gas-phase dissociative ionization e⁻ + AlMe2(OCH2CF3) → AlMe2 + OCH2CF3⁺ (rearranged) + 2 e⁻
functional: ωB97M-V//ωB97X-D3(BJ)
remark: not checked against measurements
thermochemical threshold energy at 0 K: 13.04 eV

gas-phase reaction V(NEtMe)4 → VH(NEtMe)3 + MeN=CHMe
functional: transition-state theory on r2SCAN-D4//PBE0-D3(BJ)
remark: not checked against measurements
log10 of the high-pressure rate constant in s⁻¹ (200 °C): -9.1
log10 of the high-pressure rate constant in s⁻¹ (300 °C): -5.3
log10 of the high-pressure rate constant in s⁻¹ (400 °C): -2.5

MoSi2 (I4/mmm), freestanding 0.68 nm thick membrane with (110) surface orientation, made, slab of 3 atomic layers, ordered O adlayer (5.6 atoms/nm²) on the top surface, 300 K, transport along [1-10]
functional: r²SCAN
remark: not checked against measurements
ballistic conductance per width: 3.61 G₀/nm
ballistic conductance per cross-sectional area: 0.412 ×10¹⁵ S/m²
ratio to the bulk's ballistic conductance per area: 3.66
ratio to the bulk's conductivity (at the same constant relaxation time): 2.30
ratio to the clean film's ballistic conductance (along the same crystal direction): 0.631

freestanding Hf0.5Zr0.5O2 membrane with (110) faces and 2 cation layers, derived from the tetragonal P42/nmc polymorph, indices defined for lattice constants 3.6, 3.6, 5.2 Å, hafnium and zirconium occupying alternate planes, double-sided adsorption with 2 H2O per side in a 26 Å² cell
functional: HSE06 on r2SCAN+rVV10 geometries
remark: not checked against measurements; sensitive to the arrangement of H
magnitude of the difference between its faces' vacuum levels: 0.02 eV

scandium-doped zinc blende GaN, 50 at.% on the cation sublattice, zero pressure, one Ga24Sc24N48 SQS
functional: r2SCAN+rVV10
remark: not checked against measurements
energy relative to the wurtzite phase: 30.0 meV per formula unit

interface between Si2N2O and Si(001), Si dangling bond (backed by three Si, a centre of the Pb family) near the interface, 0.8 Å into the Si from interface 1, total charge 0, reaction: Si-H + H2O → Si-OH + H2
functional: r²SCAN
remark: one path at one site in one model; the bonds that change differ from those named; only H's modes are counted; not checked against measurements
zero-point correction to the forward barrier (with hydrogen): -0.058 eV
zero-point correction to the forward barrier (with deuterium): -0.041 eV
zero-point correction to the reverse barrier (with hydrogen): 0.082 eV
zero-point correction to the reverse barrier (with deuterium): 0.058 eV
zero-point correction to the reaction energy (with hydrogen): -0.141 eV
zero-point correction to the reaction energy (with deuterium): -0.099 eV

single Co adatom on suspended graphene with a Stone–Wales (55-77) defect
functional: r2SCAN+rVV10
remark: not checked against measurements
barrier to pass through the sheet from where it lands: 2.48 eV

noncrystalline SiO2 surface with 4.1 OH per 100 Å², etch step (*O)2SiF2 + HCOOH(g) → (*O)SiF2(OCHO) + *OH (HCOOH breaking the Si-O back bond; once the site has reacted with 1 HF), Si site with initial bond lengths Si-F 1.57, 1.58 Å and Si-O 1.60, 1.61 Å, breaking the 1.61 Å bond, 1.45 nm² cell
functional: HSE06-D3(BJ)//r2SCAN+rVV10
remark: r2SCAN+rVV10 missed its lab check on barriers; one patch of a glass that a learned potential made; one site of one small amorphous model; the surface is metastable, as it has a lower form
activation barrier (from the adsorbed state): 0.94 eV
transition-state energy (relative to the separated reactants): 0.26 eV
reverse barrier: 0.10 eV

O2 molecule at an interstitial site in amorphous InGaZnO with an In:Ga:Zn ratio of 1:3:6, charge -2, as a peroxide ion, with O bonded to Zn at 2.07 Å, Zn at 2.07 Å, Zn at 2.14 Å, and O bonded to Zn at 1.96 Å, Zn at 2.19 Å, In at 2.47 Å
functional: r²SCAN
remark: a learned potential made the glass
O-O bond length: 1.498 Å
highest harmonic wavenumber of the defect's atoms, with the host held: 826 cm-1
mean Bader charge of that O: -0.71 e

diamond cubic Si (Fd-3m), In on Si's site next to In on Si's site, charge -1, spin 1/2, about D3d symmetry, nucleus: Si with 4 Si at 2.34 to 2.37 Å, 3.71 Å from the atom with the most spin, mean of 6 alike
functional: PBEsol on HSE06 geometries
net spin on the atom (in its Voronoi cell): 0.025 electrons

InGaZnO4 in a low-density amorphous state at 5.24 g/cm³, Zn atom (bonded to 3 O; to 4 O without the defect; 2.12 Å from the defect) at an O vacancy (charge 0; the missing O was bonded to 1 In and 2 Zn; nearest metals Zn at 1.6 Å, In at 1.8 Å, Zn at 2.1 Å, Zn at 3.8 Å and In at 4.0 Å)
functional: LAK on r2SCAN geometries
remark: such values missed their lab check; a learned potential made the glass
quadrupole coupling C_Q of ⁶⁷Zn: 34.2 MHz

bixbyite In2O3 (Ia-3), vacancy–vacancy defect pair (VO–VO), net magnetization 1 μB (q = +3), 0 μB (q = +2), metastable geometry for q = +3
functional: DD-r2SCAN
remark: one charge is never the lowest (negative U); the pair isn't bound at some charges; such values missed their lab check
relaxation energy (charge +3, from the geometry of charge +2): 0.76 eV
Huang Rhys factor (charge +3, from the geometry of charge +2): 28
effective phonon energy (charge +3, along the +3/+2 configuration coordinate): 22 meV
relaxation energy (charge +2, from the geometry of charge +3): 0.67 eV
Huang Rhys factor (charge +2, from the geometry of charge +3): 25
effective phonon energy (charge +2, along the +3/+2 configuration coordinate): 21 meV